Calculated properties

[vdW-DF-C09] La2Au7Al3 (space group P2/m), Ga substituting for Al (next to 2 Al and 6 Au), 1 in 6 (remark: doubtful: it includes the strain energy of another functional's geometry): ΔE_sub = 0.3 eV
[DFT-r2SCAN] tetragonal yttrium oxychloride, F atom occupying an O lattice site, on 1 of 8 sublattice sites: ΔE_sub = 2.2 eV
[r²SCAN+SOC] Ga3Au4Sb3 (space group P3m1), Ag atom occupying an Au lattice site (site 3 of 4), on 1 of 12 sublattice sites (remark: doubtful: it includes the strain energy of another functional's geometry): ΔE_sub = 0.7 eV
[DFT-HSE06] NH4At (space group P-43m), As atom occupying a N lattice site, on 1 of 8 sublattice sites: ΔE_sub = 3.0 eV
[PET-OMAD-S (machine-learned potential)] FeSi-type ruthenium monosilicide, Br atom occupying a Ru lattice site, on 1 of 16 sublattice sites: ΔE_sub = 4.6 eV
[DFT-PBEsol] neptunium (space group P4/nmm), Zr on a lattice site (site 2 of 2), on 1 of 32 sublattice sites: ΔE_sub = 1.3 eV
[vdW-DF-C09] SnAlMg4 (space group P4/mmm), Zn atom occupying an Al lattice site, on 1 of 4 sublattice sites (remark: doubtful: it includes the strain energy of another functional's geometry): ΔE_sub = -0.1 eV
[DFT-PBEsol] Ta3B2 (space group P4/mbm), Ni substituting for Ta (6-fold site), 1 in 18: ΔE_sub = 2.9 eV
[DFT-HSE06] Al3Co4Ta (space group I4/mmm), Ga atom occupying an Al lattice site (site 2 of 2), on 1 of 12 sublattice sites (remark: doubtful: it includes the strain energy of another functional's geometry): ΔE_sub = 0.6 eV
[DFT-r2SCAN] CoFe7 (space group Pmmm), Au atom occupying a Co lattice site, on 1 of 4 sublattice sites (remark: doubtful: it includes the strain energy of another functional's geometry): ΔE_sub = 0.7 eV
[DFT-r2SCAN] L12 AgPt3, Mg atom occupying a Pt lattice site, on 1 of 24 sublattice sites (remark: doubtful): ΔE_sub = -1.7 eV
[r²SCAN+D3(BJ)-ATM] Bi2SrO4 (space group C2/m), As atom occupying an O lattice site (site 3 of 4), on 1 of 16 sublattice sites: ΔE_sub = 4.8 eV
[vdW-DF-C09] Au2Ca2PSb (space group P3m1), Te atom occupying a Sb lattice site, on 1 of 9 sublattice sites (remark: doubtful: it includes the strain energy of another functional's geometry): ΔE_sub = -0.7 eV
[DFT-PBEsol] Pt2SrSi (space group P3212), Ca atom occupying a Sr lattice site, on 1 of 9 sublattice sites: ΔE_sub = 0.0 eV
[MS-PBEl] In4Sb3Se (space group I-42m), Bi atom occupying a Sb lattice site (site 2 of 2), on 1 of 12 sublattice sites (remark: doubtful: it includes the strain energy of another functional's geometry): ΔE_sub = 0.2 eV
[DFT-r2SCAN] InPd4Mn3 (space group I4/mmm), Cd atom occupying an In lattice site, on 1 of 4 sublattice sites: ΔE_sub = 0.4 eV